HSE06 gives a nanosheet of rhombohedral MgNi$_{3}$F$_{8}$ (R$\bar{3}$m) (N = 2 layers) a largest single-site spin moment (m$_{max}$) of 1.725 μ_B.
HSE06 predicts that In4TiVF2Cl8 (I4/mmm) has a largest single-site spin moment (m$_{max}$) of 1.961 μ_B.
r2SCAN+rVV10 gives Cs2Mn3Te4 (Ibam) (remark: not the ground state) a largest single-site spin moment (m$_{max}$) of 4.588 μ_B.
HSEsol predicts that the (100) surface of monoclinic CaVAs$_{2}$O$_{8}$ (C2/m) (4.0 Å thick film) has a largest single-site spin moment (m$_{max}$) of 0.121 μ_B.
r2SCAN gives monoclinic Cu$_{2}$MoO$_{5}$ (C2/m) a largest single-site spin moment (m$_{max}$) of 0.663 μ_B.
r2SCAN gives a nanosheet of VMn$_{3}$Te$_{8}$ (remark: doubtful: the moment doesn't fit the electron count, so bands are partly filled on this k-mesh) a largest single-site spin moment (m$_{max}$) of 3.642 μ_B.
TM gives VOF2 (Cc) a largest single-site spin moment (m$_{max}$) of 1.010 μ_B.
Experiment gives Fe3O4 (Fd-3m) an ordered moment of 3.7 μB (powder, for Fe, 298 K, B (octahedral) site, room temperature uncertain). HSE06 predicts that magnetite (Fe3O4) (Fd-3m) has a largest single-site spin moment (m$_{max}$) of 4.148 μ_B.
M06-SX gives Sb2CrS6 (P-1) a largest single-site spin moment (m$_{max}$) of 3.166 μ_B.
AM05 predicts that a neutral interstitial Li atom (Li$_{i}$) in trigonal RbGeSbBr$_{6}$ (P312) (27-atom simulation cell) (remark: doubtful: the cell's symmetry or starting geometry may have kept it from a lower structure) has a largest single-site spin moment (m$_{max}$) of 0.290 μ_B.
PBEsol predicts that the (100) surface of tetragonal uranium nitride chloride (P4/nmm) (11.4 Å thick film) has a largest single-site spin moment (m$_{max}$) of 1.581 μ_B.
r2SCAN predicts that MnRhCl6 (C2) has a largest single-site spin moment (m$_{max}$) of 3.852 μ_B.
LDA+U predicts that orthorhombic chromium sulfide chloride (Pmmn) has a largest single-site spin moment (m$_{max}$) of 3.117 μ_B.
PBEsol predicts that the (010) surface of double perovskite Ca$_{2}$FeReO$_{6}$ (8.3 Å thick film) (remark: doubtful: differences from other cells or methods may come from unequal k-meshes, smearings or other settings) has a largest single-site spin moment (m$_{max}$) of 3.139 μ_B.
LDA gives monoclinic AgCu$_{4}$F$_{8}$ (C2/m) a largest single-site spin moment (m$_{max}$) of 0.533 μ_B.
HSE06 gives the (010) surface of Cs4RuO4 (C2/m) (13.2 Å film) a largest single-site spin moment (m$_{max}$) of 1.135 μ_B.
r2SCAN predicts that the (100) surface of tetragonal NpOS (P4/nmm) (9.4 Å thick film) has a largest single-site spin moment (m$_{max}$) of 3.218 μ_B.
EV93 predicts that the (110) surface of tetragonal MnSn$_{4}$Te$_{5}$ (I4) (20.7 Å thick film) (remark: not the ground state) has a largest single-site spin moment (m$_{max}$) of 4.293 μ_B.
N12 gives ZnCo3Te4O12 (P-1) (remark: not the ground state) a largest single-site spin moment (m$_{max}$) of 2.490 μ_B and a mixing energy relative to CoTeO$_{3}$ and ZnTeO$_{3}$ in the Pnma structure of 1.576 meV atom⁻¹.
r2SCAN+rVV10 gives monoclinic SrMnF$_{5}$ (C2/c) (remark: not the ground state) a largest single-site spin moment (m$_{max}$) of 3.408 μ_B.
PBEsol gives a nanosheet of CoSb$_{2}$O$_{3}$Br$_{2}$ a largest single-site spin moment (m$_{max}$) of 2.388 μ_B.
BEEF-vdW gives MnCaCl6 (C2) a largest single-site spin moment (m$_{max}$) of 2.899 μ_B.
PBEsol predicts that Re incorporated on the Cu sublattice (Re$_{Cu}$) in triclinic copper tungstate (1 in every 4 substituted) (remark: not the ground state; doubtful: two programs disagree under PBEsol) has a largest single-site spin moment (m$_{max}$) of 1.195 μ_B.
r2SCAN gives C incorporated on the N sublattice (C$_{N}$) (site 3 of 8) in rhombohedral Y$_{2}$Sc$_{5}$InN$_{8}$ (R3m) (1 in every 24 substituted) (remark: doubtful) a largest single-site spin moment (m$_{max}$) of 0.559 μ_B.
PBEsol predicts that rhombohedral Ag$_{3}$CuF$_{8}$ (R$\bar{3}$m) has a largest single-site spin moment (m$_{max}$) of 0.709 μ_B.
PBEsol predicts that the (001) surface of Hf2CoN2 (I4/mmm) (5.8 Å film) has a largest single-site spin moment (m$_{max}$) of 0.789 μ_B.
TASK predicts that the neutral P vacancy (V$_{P}$) (site 2 of 3) in tetragonal GaAl$_{5}$P$_{6}$ (P$\bar{4}$m2) (48-atom simulation cell) has a largest single-site spin moment (m$_{max}$) of 0.065 μ_B.
r2SCAN gives Ta incorporated on the Cr sublattice (Ta$_{Cr}$) in tetragonal KLiCrO$_{4}$ (I$\bar{4}$) (1 in every 4 substituted) (remark: doubtful: the cell's symmetry or starting geometry may have kept it from a lower structure) a largest single-site spin moment (m$_{max}$) of 0.235 μ_B.
N12-SX gives C incorporated on the Se sublattice (C$_{Se}$) in wurtzite magnesium selenide (1 in every 24 substituted) (remark: doubtful: differences from other cells or methods may come from unequal k-meshes, smearings or other settings) a largest single-site spin moment (m$_{max}$) of 0.746 μ_B.
EV93 gives rhombohedral MgVI$_{4}$ (R$\bar{3}$m) a largest single-site spin moment (m$_{max}$) of 2.669 μ_B.
PBEsol+SOC gives trigonal Sn$_{2}$NiF$_{6}$ (P$\bar{3}$) a largest single-site spin moment (m$_{max}$) of 1.642 μ_B and a magnitude of the largest atomic orbital magnetic moment of 0.173 μ_B.
r2SCAN gives cubic elpasolite Rb$_{2}$NaHoF$_{6}$ a largest single-site spin moment (m$_{max}$) of 3.914 μ_B.